Computed values

DFT-PBEsol run on Ga6P4AsSb (space group P3m1), neutral P vacancy (site 1 of 4), 36-atom cell finished: computed highest occupied to lowest unoccupied eigenvalue gap = 0.000 eV
DFT-r2SCAN run on scrutinyite (PbO2), iron-for-lead substitution (FePb), 25% Fe finished: a = 4.918 Å, cell length b = 5.787 Å, c-axis length = 5.265 Å, avg. dopant–NN distance (6 neighbors) = 1.885 Å, ΔV/V (per-atom volumes) = -9.201 %
HSE06+D3(BJ) run on trigonal Hf2Zr2SSe7 (space group P3m1, #156), arsenic-for-selenium substitution (AsSe) (site 2 of 7), 1 in 28 (remark: doubtful: it includes the strain energy of another functional's geometry) finished: ΔE_sub = 2.49 eV
DFT-r2SCAN run on Sc5Co2 (space group C2/c), (001) surface, 15.8 Å film finished: density of electronic states g(E) within roughly 0.2 eV on either side of the Fermi level = 1.026 states/eV per atom